Simulation summary

## Ti4ZnAl11 in P4mm, no. 99, Ga_Al (site 6 of 7), 9.09% Ga doping
DFT-r2SCAN results
lattice parameter a: 3.878 angstrom
lattice constant c: 16.42 angstrom
mean dopant-site bond length (CN = 12): 2.765 angstrom
relative change in volume per atom: -0.342 %

## YSeF (yttrium fluoroselenide) in P63/mmc, no. 194
DFT-HSE06 results
lattice parameter a: 4.081 angstrom
lattice constant c: 17.83 angstrom
mass per unit volume: 4.827 g/cm³
mean nearest-neighbor separation: 2.597 angstrom
separation of the closest pair of atoms: 2.356 angstrom

## NaLiSiH6 in P312, no. 149
DFT-r2SCAN results
lattice parameter a: 4.652 angstrom
lattice constant c: 4.665 angstrom

## Fe5Co4Ni in P4/m
DFT-PBEsol results
lattice parameter a: 6.231 angstrom
lattice constant c: 2.822 angstrom
mass per unit volume: 8.694 g/cm³
mean nearest-neighbor separation: 2.416 angstrom
mean nearest-neighbour (NN) distance of iron for a coordination number of 8: 2.424 angstrom